Computed values

When polar orthorhombic (Pca21) HfO$_2$ with Lu on 12.5% of the cation sites and Ta on 12.5% of the cation sites (stress-free, one quasi-random Hf24Lu4Ta4O64 cell, uniform polarization reversal with the polar and spacer layers swapping roles) is calculated with r2SCAN+rVV10 (remark: another path to the same state is lower), the transition-state cell volume normalised by the number of cation sites is 35.32 Å^3 and the theoretical bandgap energy (at the transition state) is 4.50 eV.
We ran r2SCAN+rVV10 on wurtzite AlN with Sc on 4.17% of the cation sites (stress-free, one quasi-random Al46Sc2N48 cell) and found that its crystal volume per cation-sublattice site is 21.03 Å^3, its c/a ratio is 1.596 and its average internal parameter u is 0.3826.
When polar orthorhombic Hf$_{0.5}$Zr$_{0.5}$O$_2$ (space group 29) with cation-site Y at 6.25% and compensating O vacancies on 1.56% of the O sublattice (clamped to the polar phase's (111) plane at -2% biaxial strain, in its own lowest orientation, one quasi-random Hf15Zr15Y2O63 cell) is calculated with r2SCAN+rVV10, the crystal volume per cation-sublattice site is 33.16 Å^3 and the σ$_∥$ (mean in-plane stress, tensile positive) is -7.8 GPa.
We ran r2SCAN+rVV10 on polar orthorhombic (Pca21) HfO2 with Ba on 3.12% of the cation sites and compensating vacancies on 1.56% of the O sites (clamped to the polar phase's (001) plane at +1% biaxial strain, in its own lowest orientation, one quasi-random Hf31BaO63 cell) and found that its crystal volume per cation-sublattice site is 33.62 Å^3 and its σ$_∥$ (mean in-plane stress, tensile positive) is 1.9 GPa.
When polar orthorhombic ZrO$_2$ (space group 29) with cation-site Gd at 6.25% and compensating O vacancies on 1.56% of the O sublattice ((001) film at -1% biaxial strain, one quasi-random Zr30Gd2O63 cell, uniform polarization reversal with oxygen crossing the cation planes, through Pbcm) is calculated with r2SCAN+rVV10 (remark: 4f levels left out), the transition-state cell volume normalised by the number of cation sites is 33.37 Å^3 and the theoretical bandgap energy (at the transition state) is 3.53 eV.
We ran r2SCAN+rVV10 on polar orthorhombic ZrO$_2$ (space group 29) with a cation-site Ge fraction of 6.25% ((111) film at +2% biaxial strain, one quasi-random Zr30Ge2O64 cell) (remark: the polar phase is strongly distorted) and found that its crystal volume per cation-sublattice site is 34.47 Å^3, its average polar anion displacement relative to the fluorite structure is 0.198 Å and its σ$_∥$ (mean in-plane stress, tensile positive) is 4.3 GPa.
When polar orthorhombic ZrO$_2$ (space group 29) with cation-site Ba at 3.12% and compensating O vacancies on 1.56% of the O sublattice ((001) film at -1% biaxial strain, one quasi-random Zr31BaO63 cell, lowest unconstrained path found for polarization reversal in 32 formula units) is calculated with r2SCAN+rVV10, the transition-state cell volume normalised by the number of cation sites is 33.79 Å^3 and the theoretical bandgap energy (at the transition state) is 4.23 eV.
We ran r2SCAN+rVV10 on charge-compensated Y/Sc co-doped polar orthorhombic ZrO$_2$ (Pca2_1) with Y on 3.12% and Sc on 3.12% of cation sites and vacancies on 1.56% of O sites (stress-free, one quasi-random Zr30YScO63 cell, uniform polarization reversal with the polar and spacer layers swapping roles) and found that its transition-state cell volume normalised by the number of cation sites is 34.12 Å^3 and its theoretical bandgap energy (at the transition state) is 4.11 eV.
When cubic zinc-blende GaN with 12.5% of the cations substituted by Ca and 12.5% by Zr (stress-free, one quasi-random Ga36Ca6Zr6N48 cell) is calculated with r2SCAN+rVV10, the crystal volume per cation-sublattice site is 25.01 Å^3.
When (Be, O)-codoped Al$_{0.67}$Sc$_{0.33}$N in the layered hexagonal structure (buckling fixed at zero, 4.17% cation and 4.17% anion substitution, respectively) (stress-free, one quasi-random Al30Sc16Be2N46O2 cell) is calculated with r2SCAN+rVV10, the crystal volume per cation-sublattice site is 21.69 Å^3 and the c/a ratio is 1.256.
We ran r2SCAN+rVV10 on wurtzite-type GaN with neodymium substituted on 16.7% of the cation sites (stress-free, one quasi-random Ga40Nd8N48 cell, uniform polarization reversal through the layered hexagonal structure) (remark: 4f levels left out) and found that its transition-state cell volume normalised by the number of cation sites is 25.09 Å^3, its transition-state c/a ratio is 1.437 and its theoretical bandgap energy (at the transition state) is 1.51 eV.
When the polar o-phase of Hf$_{0.5}$Zr$_{0.5}$O$_2$ (Pca2₁) (stress-free, one quasi-random Hf16Zr16O64 cell, uniform polarization reversal through the tetragonal structure) is calculated with r2SCAN+rVV10, the transition-state cell volume normalised by the number of cation sites is 33.55 Å^3 and the theoretical bandgap energy (at the transition state) is 4.86 eV.
We ran r2SCAN+rVV10 on tetragonal (P42/nmc) Hf0.5Zr0.5O2 with Ca on 3.12% of the cation sites and compensating vacancies on 1.56% of the O sites (clamped to the polar phase's (111) plane at -2% biaxial strain, in its own lowest orientation, one quasi-random Zr16Hf15CaO63 cell) (remark: the tetragonal cell is distorted, and is tetragonal only on average) and found that its crystal volume per cation-sublattice site is 33.20 Å^3 and its σ$_∥$ (mean in-plane stress, tensile positive) is -3.7 GPa.
When magnesium-doped HfO$_2$, monoclinic P21/c polymorph, 3.12% cation-site substitution, 1.56% of O sites vacant as compensation (clamped to the polar phase's (111) plane at -3% biaxial strain, in its own lowest orientation, one quasi-random Hf31MgO63 cell) is calculated with r2SCAN+rVV10 (remark: the monoclinic phase is strongly distorted), the crystal volume per cation-sublattice site is 33.67 Å^3 and the σ$_∥$ (mean in-plane stress, tensile positive) is -5.7 GPa.
We ran r2SCAN+rVV10 on wurtzite AlN with substitutional Hf (8.33% of cations) and substitutional C (8.33% of anions) (stress-free, one quasi-random Al44Hf4C4N44 cell, uniform polarization reversal through the layered hexagonal structure) and found that its transition-state cell volume normalised by the number of cation sites is 20.50 Å^3, its transition-state c/a ratio is 1.295 and its theoretical bandgap energy (at the transition state) is 2.75 eV.
We ran r2SCAN+rVV10 on tetragonal HfO$_2$ (P42/nmc) whose cation sites are 6.25% Gd and 3.12% Si and whose O sites are 1.56% vacant for charge compensation (stress-free, one quasi-random Hf29Gd2SiO63 cell) (remark: the tetragonal cell is distorted, and is tetragonal only on average) and found that its crystal volume per cation-sublattice site is 33.46 Å^3.
When wurtzite-type GaN with lanthanum substituted on 8.33% of the cation sites ((0001) film at -2% biaxial strain, one quasi-random Ga44La4N48 cell, lowest unconstrained path found for polarization reversal in 48 formula units) is calculated with r2SCAN+rVV10, the transition-state cell volume normalised by the number of cation sites is 23.87 Å^3, the transition-state c/a ratio is 1.709 and the theoretical bandgap energy (at the transition state) is 1.89 eV.
When Pca21-phase HfO$_2$ with scandium on 6.25% of its cation sites, 1.56% of its O sites vacant to compensate and a further 3.12% vacant without compensation (stress-free, one quasi-random Hf30Sc2O61 cell, uniform polarization reversal through the tetragonal structure) is calculated with r2SCAN+rVV10, the transition-state cell volume normalised by the number of cation sites is 32.93 Å^3 and the theoretical bandgap energy (at the transition state) is 1.67 eV.
We ran r2SCAN+rVV10 on hexagonal wurtzite ZnO with 4.17% anion-site Se doping (stress-free, Zn48O46Se2 cell) and found that its crystal volume per cation-sublattice site is 24.04 Å^3, its c/a ratio is 1.612 and its average internal parameter u is 0.3794.
We ran r2SCAN+rVV10 on wz-GaN (stress-free, uniform polarization reversal through the layered hexagonal structure) and found that its transition-state cell volume normalised by the number of cation sites is 22.22 Å^3, its transition-state c/a ratio is 1.428 and its theoretical bandgap energy (at the transition state) is 1.92 eV.
When wurtzite-type AlN with boron substituted on 16.7% of the cation sites ((0001) film at -1% biaxial strain, one quasi-random Al40B8N48 cell, lowest unconstrained path found for polarization reversal in 48 formula units) is calculated with r2SCAN+rVV10, the transition-state cell volume normalised by the number of cation sites is 19.18 Å^3, the transition-state c/a ratio is 1.660 and the theoretical bandgap energy (at the transition state) is 4.77 eV.
When antipolar orthorhombic Pbca ZrO$_2$ (clamped to the polar phase's (111) plane at -3% biaxial strain, in its own lowest orientation) is calculated with r2SCAN+rVV10, the crystal volume per cation-sublattice site is 32.56 Å^3 and the σ$_∥$ (mean in-plane stress, tensile positive) is -12.6 GPa.
We ran r2SCAN+rVV10 on calcium-doped ZrO$_2$, monoclinic P21/c polymorph, 3.12% cation-site substitution, 1.56% of O sites vacant as compensation (clamped to the polar phase's (111) plane at +2% biaxial strain, in its own lowest orientation, one quasi-random Zr31CaO63 cell) and found that its crystal volume per cation-sublattice site is 34.12 Å^3 and its σ$_∥$ (mean in-plane stress, tensile positive) is -1.7 GPa.
We ran r2SCAN+rVV10 on polar orthorhombic HfO$_2$ (space group 29) with a cation-site Si fraction of 6.25% ((111) film at 0% biaxial strain, one quasi-random Hf30Si2O64 cell, uniform polarization reversal with the polar and spacer layers swapping roles) (remark: another path to the same state is lower) and found that its transition-state cell volume normalised by the number of cation sites is 34.24 Å^3 and its theoretical bandgap energy (at the transition state) is 5.36 eV.
When Mg/Hf co-substituted wurtzite-type AlN with cation fractions x_Mg = 12.5% and x_Hf = 12.5% and the dopants segregated into completely filled [0001] columns (stress-free, Al36Mg6Hf6N48 cell) is calculated with r2SCAN+rVV10, the crystal volume per cation-sublattice site is 22.21 Å^3, the c/a ratio is 1.557 and the average internal parameter u is 0.3914.
We ran r2SCAN+rVV10 on polar orthorhombic HfO$_2$ (space group 29) with cation-site Al at 6.25% and compensating O vacancies on 1.56% of the O sublattice ((111) film at +2% biaxial strain, one quasi-random Hf30Al2O63 cell, uniform polarization reversal with the polar and spacer layers swapping roles) (remark: another path to the same state is lower) and found that its transition-state cell volume normalised by the number of cation sites is 34.76 Å^3 and its theoretical bandgap energy (at the transition state) is 4.20 eV.
We ran r2SCAN+rVV10 on wurtzite-type Al$_{0.67}$Sc$_{0.33}$N with yttrium substituted on 8.33% of the cation sites ((0001) film at +1% biaxial strain, one quasi-random Al28Sc16Y4N48 cell, lowest unconstrained path found for polarization reversal in 48 formula units) and found that its transition-state cell volume normalised by the number of cation sites is 24.00 Å^3, its transition-state c/a ratio is 1.461 and its theoretical bandgap energy (at the transition state) is 2.68 eV.
When zinc blende AlN with Be on 12.5% of the cation sites and compensating vacancies on 4.17% of the N sites (stress-free, one quasi-random Al42Be6N46 cell) is calculated with r2SCAN+rVV10, the crystal volume per cation-sublattice site is 20.45 Å^3.
When polar orthorhombic HfO$_2$ (space group 29) with a cation-site Ti fraction of 6.25% ((111) film at -3% biaxial strain, one quasi-random Hf30Ti2O64 cell) is calculated with r2SCAN+rVV10, the crystal volume per cation-sublattice site is 31.64 Å^3, the average polar anion displacement relative to the fluorite structure is 0.308 Å and the σ$_∥$ (mean in-plane stress, tensile positive) is -14.2 GPa.
When wurtzite Al$_{0.67}$Sc$_{0.33}$N with substitutional Zn on 12.5% of cations, charge-compensated by N vacancies on 4.17% of the N sublattice (stress-free, one quasi-random Al26Sc16Zn6N46 cell, uniform polarization reversal through the layered hexagonal structure) is calculated with r2SCAN+rVV10, the transition-state cell volume normalised by the number of cation sites is 22.56 Å^3, the transition-state c/a ratio is 1.301 and the theoretical bandgap energy (at the transition state) is 0.87 eV.
When wurtzite GaN with substitutional Be (4.17% of cations) and substitutional O (4.17% of anions) (stress-free, one quasi-random Ga46Be2N46O2 cell) is calculated with r2SCAN+rVV10, the crystal volume per cation-sublattice site is 22.34 Å^3, the c/a ratio is 1.626 and the average internal parameter u is 0.3763.
When o-HfO$_2$:Ce (Pca2₁, 6.25% of cations) with the dopants filling successive neighbouring cation planes stacked along [010] (stress-free, Hf30Ce2O64 cell, uniform polarization reversal with the polar and spacer layers swapping roles) is calculated with r2SCAN+rVV10 (remark: another path to the same state is lower), the transition-state cell volume normalised by the number of cation sites is 35.70 Å^3 and the theoretical bandgap energy (at the transition state) is 2.58 eV.